{"formula": "Al1 Cu2 O4 Sc1", "sg": "C2/m", "case": "under uniaxial strain of -0.5% in the [010] direction", "xc": "DFT-PBEsol", "remark": "doubtful", "hole effective mass (harmonic mean over directions) [mₑ]": 0.999}
{"formula": "La1 Lu1 Rb2 S4", "sg": "C2/m", "xc": "DFT (r2SCAN)", "hole effective mass (harmonic mean over directions) [mₑ]": 0.698}
{"formula": "h-boron nitride", "case": "under uniaxial strain of +2% in the [1-100] direction", "xc": "GFN1-xTB (tight binding)", "remark": "doubtful", "hole effective mass (harmonic mean over directions) [mₑ]": 1.270}
{"formula": "Al6 As1 P5", "sg": "P-4m2", "xc": "DFT (LDA)", "hole effective mass (harmonic mean over directions) [mₑ]": 0.335}